Simulation summary

monoclinic ordered Ga₀.₄Sc₀.₆N in C2/m, No. 12 (+2% biaxial strain in the (010) plane) was studied in PET-OMat-S (machine-learned potential), where its energy relative to the unstrained cell equals 9.499 meV/atom and its mean in-plane stress, positive in tension equals 6.619 GPa.
tetragonal CaTeSe₂ in P4mm, No. 99 was studied in DFT-r2SCAN, where its energy of formation equals -0.94 eV/atom.
Within DFT-PBEsol, tetragonal TaTcIrGa in P4₂/mmc, No. 131 is found to have a volume of 14.8 Å³/atom.
Within DFT-PBEsol, cubic IrAl₇ in Fm3̄m, No. 225 is found to have a volume of 15.0 Å³/atom.
Pd3Au in Cmmm was studied in TM, where its density of states within about 0.2 eV of the Fermi level equals 1.459 states/eV per atom and its mean Fermi velocity equals 2.723 10⁵ m/s.
monoclinic C in C2/m, No. 12 (+1% uniaxial strain along [100]) was studied in DSH, where its theoretical band gap equals 5.28 eV. Experimentally, unstrained C (diamond, Fd-3m) has a band gap of 5.5 eV (bulk).
Within DFT (LDA), tetragonal Y₅CSe₄ in I4/m, No. 87 is found to have a density of states within about 0.2 eV of the Fermi level of 0.419 states/eV per atom.
Within DFT-r2SCAN, tetragonal Zr₃Co₂Cu in P4/mmm, No. 123 (+1% biaxial strain in the (001) plane) is found to have a strain normal to the (001) plane of -1.076 %.
orthorhombic Ru₂CoAl₃ in Cmmm, No. 65 was studied in DFT-r2SCAN, where its theoretical band gap equals 0.00 eV.
monoclinic Ni₂AgAl₅ in P2, No. 3 was studied in v2-sregTM, where its density of states within about 0.2 eV of the Fermi level equals 0.323 states/eV per atom.
tetragonal Ti₄CoAg₈Al₃ in P4/mmm, No. 123 (at 8 GPa) was studied in DFT-PBEsol (remark: doubtful), where its volume equals 15.1 Å³/atom.
rhombohedral V₂S₃ in R3̄c, No. 167 was studied in WC, where its theoretical band gap equals 0.00 eV.
Within DFT-HSE06, tetragonal NbAu in P4/mmm, No. 123 (+2% biaxial strain in the (001) plane, other dimensions held) is found to have a density of states within about 0.2 eV of the Fermi level of 0.597 states/eV per atom, a mean Fermi velocity of 6.755 10⁵ m/s, an energy relative to the unstrained cell of 18.11 meV/atom and a mean in-plane stress, positive in tension of 7.925 GPa.
Within AM05, rhombohedral ZrMnZn₃Hg in R3m, No. 160 (+0.8% uniaxial strain along [0001]) is found to have a net moment of 0.20 μB/atom.
Within PET-OMat-S (machine-learned potential), HfIr5Al4 in P4/mmm (+2.25% uniaxial strain along [001]) is found to have an energy relative to the unstrained cell of 6.193 meV/atom and a uniaxial stress, positive in tension of 6.069 GPa.
stannite Cu₂HgSnSe₄ in I4̄2m, No. 121 was studied in r2SCAN0, where its theoretical smallest direct gap equals 1.021 eV. When it is measured, the band gap is 0.17 eV (stannite, 300 K, direct).
Within DFT (LDA), orthorhombic Pb₃SnS₄ in Cmmm, No. 65 (at 1.5 GPa) is found to have a volume of 23.6 Å³/atom.
3R-Lu₂CCl₂ (at 3 GPa) was studied in r2SCAN+D3(BJ), where its volume equals 19.0 Å³/atom.
Within DFT-HSE06, monoclinic PbCd₂ZnSe₄ in Pm, No. 6 (Pm order with 46% unlike pairs) is found to have a theoretical band gap of 1.15 eV.
rhombohedral YLuO₃ in R3̄c, No. 167 was studied in WC, where its hole mass (harmonic mean over directions) equals 0.843 m_e.
Li2SnF6 in P321 (+2% biaxial strain in the (10-10) plane, other dimensions held) was studied in DFT-PBEsol, where its mean electron mass equals 0.78 m_e.
U3ReO12 in Im-3m (+1.5% biaxial strain in the (110) plane) was studied in PET-OMat-S (machine-learned potential), where its volume equals 17.4 Å³/atom.
hexagonal Hf₃Zr₃RuSb₂ in P6̄2m, No. 189 was studied in DFT-PBEsol, where its energy of formation equals -0.61 eV/atom.
Within DFT-r2SCAN, Hg4Se3Te in R3m (+2% biaxial strain in the (0001) plane, other dimensions held) is found to have a mean distance to the nearest neighbour of 2.725 Å, a shortest distance from Hg to its first shell of neighbours of 2.690 Å and a longest distance from Hg to its first shell of neighbours of 2.871 Å.
Within rVV10, orthorhombic C₁₂H₄N₄S₃ in Pna2₁, No. 33 (at 4.5 GPa) is found to have a lowest optical phonon at the zone centre (negative if imaginary) of 31.06 cm⁻¹.
Within DFT-r2SCAN, tetragonal Mn₂IrCo₂PdGa₂ in P4̄m2, No. 115 is found to have a theoretical band gap of 0.00 eV.
Within DFT-PBEsol, monoclinic In₄Bi in C2/m, No. 12 is found to have a density of states within about 0.2 eV of the Fermi level of 0.482 states/eV per atom.
tetragonal Fe₃Ir in P4/mmm, No. 123 (+3.6% biaxial strain in the (001) plane, other dimensions held) was studied in PBEsol+SOC, where its theoretical band gap equals 0.00 eV.
orthorhombic ordered Al₀.₅Ga₀.₅ in Amm2, No. 38 was studied in DFT-r2SCAN, where its energy of formation equals 0.11 eV/atom.
Within HSE03, orthorhombic ZrTi₂N in Cmmm, No. 65 is found to have a density of states within about 0.2 eV of the Fermi level of 0.310 states/eV per atom and a mean Fermi velocity of 4.934 10⁵ m/s.
Within PET-MAD-S 1.6 (machine-learned potential), orthorhombic Hg₇Cu in Cmmm, No. 65 is found to have an energy of formation of 0.08 eV/atom.
Within r2SCAN+rVV10, cubic Rb₂LiNF₆ in Fm3̄m, No. 225 is found to have a volume of 12.7 Å³/atom.